Simulation summary

compound, space group, system, method, remark, result
"bilayer GeI2 (parallel, AbC BcA stacking)", -, "sites lettered from the bottom, anions in capitals", HSE06 on r2SCAN+rVV10 geometries, not checked against measurements, "valence-band maximum (VBM) energy referenced to the upper vacuum level, at a fraction 0.24 of the path from Γ to K -6.237 eV; contribution of layer 1 from the bottom to the valence band maximum 50 %; contribution of layer 2 from the bottom to the valence band maximum 50 %; conduction band minimum at Γ relative to the top vacuum level -3.533 eV; CBM weight on layer 1 from the bottom 50 %; CBM weight on layer 2 from the bottom 50 %"
cubic yttria, "Ia-3, cubic", "Sb in an interstitial position, in the lowest form on its migration path", r2SCAN, a rival form or path lies close; not checked against measurements, "relaxation volume at charge -1, Fermi level at the top of the valence band 28.6 Å3; charge-state -1 relaxation volume, Fermi level pinned to the conduction band edge 24.2 Å3"